r²SCAN gives W substituting for Si at the (114)[1-10] symmetric tilt grain boundary in C11b MoSi2 (most stable site, one solute atom per 0.81 nm²) a shortest W-Si distance from the solute of 2.31 Å, a shortest W-Mo distance from the solute of 2.64 Å, a Bader charge of the W solute of -0.12 e and a Voronoi volume of the W solute of 13.8 Å³.